First-principles data

[harmonic transition-state theory on RPBE//rev-vdW-DF2] breakdown of CH₃NCH₂CHN(CH₂)CH₃ already adsorbed on Ni/Si-terminated NiSi(111) into CH₃NCH₂CH* and CH₃NCH₂*: log10 of the forward rate coefficient in s⁻¹ at 200 °C = 5.5, log10 of the forward rate coefficient in s⁻¹ at 300 °C = 7.0, log10 of the forward rate coefficient in s⁻¹ at 400 °C = 8.1, log10 of the reverse reaction rate per site in s⁻¹ at unit coverages and 300 °C = -7.3
[rev-vdW-DF2] cyclo[C(C(C)(CH₃))CHCC(C)CHCH](ads) + O(ads) → cyclo[C(C(C)(CH₂))CHCC(C)CHCH](ads) + OH(ads) on Ru(101̄1) (remark: this method missed its lab check): energy barrier measured from the isolated adsorbed reactants = 1.63 eV